First-principles data

compound, method, r(Ru–I) for the bond formed in the first product [Å], MBO(Ru–I) for the new bond in the first product, Ru Hirshfeld charge (first product) [e], "Si-F distance (new bond, second product) [Å]", Mayer bond order (MBO) of the newly formed Si–F bond in the second product, Hirshfeld charge on Si in the second product [e]
the gas-phase ligand exchange RuF5 + SiH2I2 → RuF4I + SiH2FI, ωB97X-D3(BJ), 2.48, 1.30, 0.82, 1.60, 1.11, 0.39